Simulation summary

r2SCAN+rVV10 predicts that a Br atom (bonded to Al of the surface) of reacted HBr (split into Br (on Al) and H (on N)) on clean AlN(10-10) (coverage 1.08 × 10¹⁴ cm⁻²) (remark: other products may be lower) has a bond length Br-Al (to the surface) of 2.31 Å and a height above the adsorbate-free surface's top heavy atom of 2.3 Å.

r2SCAN+rVV10 predicts that a Br atom (bonded to Al and 2 Ni of the surface) of reacted HBr (split into Br (on Al and Ni) and H (on Ni)) on clean NiAl(110) (coverage 1.08 × 10¹⁴ cm⁻²) (remark: other products may be lower) has a bond length Br-Al (to the surface) of 2.53 Å, a bond length Br-Ni (to the surface) of 2.55 Å and a height above the adsorbate-free surface's top heavy atom of 1.9 Å.